{"compound": "Zr2CoAg", "space_group": "Amm2", "method": "PET-OMat-S (machine-learned potential)", "bulk modulus B [GPa]": 110}
{"compound": "Co3Ni4Cu3", "space_group": "P3m1", "system": "+2% biaxial strain in the (0001) plane, other dimensions held", "method": "MACE-MPA-0 (machine-learned potential)", "ΔE vs. the undeformed cell [meV atom⁻¹]": 11.23, "average in-plane stress (tensile positive) [GPa]": 7.564}
{"compound": "Cd3Te3O10", "space_group": "P21", "method": "MACE-MPA-0+D3(BJ) (machine-learned potential)", "remark": "without LO-TO splitting", "ω_max(Γ) [cm^-1]": 739}
{"compound": "Pb3Hg3Zn2Se8", "space_group": "Cmm2", "method": "DFT (PBE)", "direction-averaged hole mass m_h (harmonic mean) [mₑ]": 0.656}
{"compound": "B1 InN", "method": "LDA+SOC", "DOS at the Fermi level [states/eV per atom]": 0.015}
{"compound": "WMoN2", "space_group": "P-3m1", "system": "+1.5% uniaxial strain along [0001], other dimensions held", "method": "revPBE", "density of states within about 0.2 eV of the Fermi energy [states/eV per atom]": 0.469, "Fermi-surface average of v_F [10⁵ m/s]": 7.063}
{"compound": "WS2", "space_group": "P63/mmc", "system": "+1.2% biaxial strain in the (0001) plane", "method": "DFT-LDA", "ΔE vs. the undeformed cell [meV atom⁻¹]": 4.309, "average in-plane stress (tensile positive) [GPa]": 3.642}
{"compound": "Sr2LaRuO6", "space_group": "R-3", "system": "+3% biaxial strain in the (11-20) plane", "method": "MACE-MPA-0 (machine-learned potential)", "volume [Å³ per atom]": 15.6}
{"compound": "K2Na2H4SeS3", "space_group": "Cm", "system": "+6.75% shear strain between [100] and [010]", "method": "r2SCAN meta-GGA", "direction-averaged hole mass m_h (harmonic mean) [mₑ]": 1.051, "ΔE vs. the undeformed cell [meV atom⁻¹]": 4.355, "shear stress τ [GPa]": 0.994}
{"compound": "HfPtS4", "system": "freestanding sheet, +1.5% biaxial strain in its plane", "method": "rSCAN", "ΔE vs. the undeformed cell [meV atom⁻¹]": 4.126, "average in-plane stress σ_2D (+ tensile, − compressive) [N/m]": 1.317}
{"compound": "Cd5Zn2SSe6", "space_group": "R3m", "method": "DFT (PBEsol)", "volume [Å³ per atom]": 25.9}
{"compound": "MnFePd3Ni3", "space_group": "Amm2", "system": "-1.5% biaxial strain in the (001) plane", "method": "DFT (PBEsol)", "cell parameter a [angstrom]": 3.626, "b [angstrom]": 7.333, "c [angstrom]": 7.442, "density ρ [g/cm^3]": 10.17, "avg. NN distance r_NN [angstrom]": 2.545, "shortest Ni nearest-neighbour distance [angstrom]": 2.527}
{"compound": "InGaAlSb3", "space_group": "P3m1", "system": "+2% uniaxial strain along [1-100], other dimensions held", "method": "PET-MAD-S 1.6+D3(BJ) (machine-learned potential)", "ΔE vs. the undeformed cell [meV atom⁻¹]": 2.978, "applied uniaxial stress (σ > 0 for tension) [GPa]": 1.604}
{"compound": "ε-CoSi", "system": "+0.8% biaxial strain in the (111) plane", "method": "DFT (PBE)", "volume [Å³ per atom]": 11.0}
{"compound": "In2FeF4", "space_group": "I4/mmm", "method": "DFT (PBEsol)", "net magnetization [Bohr magnetons per atom]": 0.57}
{"compound": "GaLuO3", "space_group": "R3", "method": "DFT (PBEsol)", "electron effective mass m* [mₑ]": 0.33}
{"compound": "BaCaSb4", "space_group": "Pm", "system": "-2% biaxial strain in the (100) plane", "method": "DFT (PBEsol)", "density of states within about 0.2 eV of the Fermi energy [states/eV per atom]": 0.269, "ΔE vs. the undeformed cell [meV atom⁻¹]": 4.783, "average in-plane stress (tensile positive) [GPa]": -1.249}
{"compound": "InGa5P6", "space_group": "R3", "method": "PBEsol+D3", "theoretical direct band gap [eV]": 1.228}
{"compound": "β-Sn3N4", "space_group": "P63/m", "system": "started as P63/m", "method": "DFT (PBEsol)", "remark": "doubtful: the gap is so narrow that the bands may be crossed or inverted", "theoretical direct band gap [eV]": 0.105, "experiment": "Sn3N4 (γ, spinel, Fd-3m): band gap 1.55 eV"}
{"compound": "BiSb", "space_group": "F-43m", "method": "TPSS", "volume [Å³ per atom]": 45.2}
{"compound": "ZrO2", "space_group": "P42/nmc", "method": "DFT-LDA", "remark": "doubtful: it includes the strain energy of another functional's geometry", "energy difference ΔE with respect to the fluorite structure [meV atom⁻¹]": -18.50}
{"compound": "MgZn3O4", "space_group": "Amm2", "system": "-1% uniaxial strain along [010]", "method": "CHGNet 0.3.0 (machine-learned potential)", "ΔE vs. the undeformed cell [meV atom⁻¹]": 0.278, "applied uniaxial stress (σ > 0 for tension) [GPa]": -0.747}
{"compound": "In3P2As", "space_group": "Cm", "system": "Cm order with 50% unlike pairs", "method": "HSE06@PBE", "theoretical bandgap [eV]": 0.93}
{"compound": "Sn3Sb4", "space_group": "P63/m", "method": "PET-MAD-S 1.6 (machine-learned potential)", "bulk modulus B [GPa]": 15}